Calculated properties

## GdPt4In (F-43m)
rSCAN results
computed E_gap: 0.00 eV

## Ba2YPaO6 (Fm-3m)
HSE06 results
computed E_gap: 5.61 eV